Simulation summary

| formula | symmetry | system | method | remark | conduction band minimum below the vacuum level [eV] |
|---|---|---|---|---|---|
| In2Ga3As5 | Cm | (010)-oriented surface, 4.1 Å thin film | HSE06 hybrid DFT | - | 3.33 |
| Sb4S3Te3 | - | two-dimensional crystal | HSE06@PBE | doubtful | 3.98 |